Simulation summary

With DFT-HSE06, we obtain for Sr3AlO4F (I4/mcm, #140) a computed direct gap E_g^dir of 6.30 eV. With DFT-HSE06, we obtain for KGaPo2 (I4/mcm, #140) a computed energy gap of 0.93 eV. Calculations on Cu2Pd8GaRh2Te20Cl3 (P-3m1) with r2SCAN+rVV10 yield a heat of formation of -0.41 eV/atom. With DFT-r2SCAN, we obtain for CuScW2O8 (C2/c, #15) a volume per atom of 11.4 A^3/atom. Calculations on Ta3NbMn4Co8Sb8 (R3m, #160) with DFT-r2SCAN yield a volumetric mass density of 9.31 g cm⁻³, an energy relative to competing phases of 4 meV per atom, a cohesive energy of the solid of 4.49 eV/atom and a density of states at the Fermi energy of 0.42 per eV per atom. Calculations on a dilute O solute in Re4TcC3 (P3m1) with DFT-r2SCAN yield a heat of solution of oxygen on the carbon sublattice of -0.28 eV, a solution energy of O on the C site at saturation of 2.16 eV and a volume change per O atom substituting for C of 0.6 Å^3. Calculations on Ta2NbO4(PO4)2F (P21/c, #14) with DFT-HSE06 yield a computed energy gap of 4.29 eV. Calculations on TlIn2O3(OH)3 (Pmn21, #31) with QSGW with the vertex yield a fundamental gap from vertex-corrected quasiparticle self-consistent GW of 3.80 eV and a minimum vertical gap E_g,dir at the vertex-corrected QSGW level of 3.88 eV. With DFT-r2SCAN, we obtain for the (0001) surface of KGd(CO3)2 (R-3) a surface energy per unit area of 0.30 J m-2. With DFT-r2SCAN, we obtain for Ba8Zn9Al2Si35 (R3, #146) an energy relative to competing phases of 16 meV per atom and a density of states at the Fermi energy of 0.27 per eV per atom. With DFT-r2SCAN, we obtain for CaBe2N2 (P4/mbm) a heat of formation of -1.25 eV/atom. With DFT-r2SCAN, we obtain for Sc5Ge2S3 (I4/mmm) a shear modulus of elasticity of 58 GPa and an E of 143 GPa. With DFT-r2SCAN, we obtain for KCuPtS3 (C2/m, #12) an E_form of the lowest-energy stoichiometric antisite pair of 2.30 eV. Calculations on the (010) face of Na2Ba3Ca5B6N12 (P2/m, #10) with DFT-r2SCAN (remark: may be polar) yield a surface energy per unit area of 1.22 J m-2. With r2SCAN+rVV10, we obtain for BaCdSiTe4 (I222) a heat of formation of -0.81 eV/atom. With DD-RSH-CAM with spin-orbit coupling, we obtain for vanadyl arsenate (P4/n, #85) a computed energy by which the lowest direct gap exceeds the band gap with the DD-RSH-CAM functional of 0.23 eV.